DFT results

formula & space group & system & method & result \\
\hline
scandium iron carbide Sc$_3$FeC$_4$ & Immm, No. 71 & (100) slab, 5.0 Å thick & PET-OMat-S (machine-learned potential) & surface energy 1.73 J/m² \\
MoOCl$_4$ & I4, No. 79 & N incorporated on the O sublattice, 1 in every 4 substituted & r2SCAN+rVV10 & net spin moment of the cell 1 μB; largest spin moment on one atom 0.228 μB \\
intermetallic MgPdGa & P$\bar{6}$2m, No. 189 & - & r²SCAN & energy of formation -0.58 eV per atom \\
yttrium ruthenium iridium silicide YRuIrSi$_2$ & I$\bar{4}$m2, No. 119 & - & r²SCAN & lattice constant a 4.116 Å; lattice constant c 9.712 Å \\
Ru2IrCo & P-6m2 & (11-20) surface, 6.7 Å film & SevenNet-l3i5 (machine-learned potential) & surface energy 2.76 J/m² \\
vanadium gallium carbide V$_6$Ga$_2$C & I4/mmm, No. 139 & - & r²SCAN & volume 12.7 Å³ per atom \\
sodium mercury fluoride Na$_3$HgF$_6$ & R3, No. 146 & In incorporated on the Hg sublattice, 1 in every 4 substituted & PET-OMat-S (machine-learned potential) & substitution energy -5.99 eV \\
ordered PbSn$_2$S$_{1.5}$Se$_{1.5}$ & P2/m, No. 10 & - & PBEsol & lowest optical phonon at the zone centre (negative if imaginary) 30.17 cm⁻¹ \\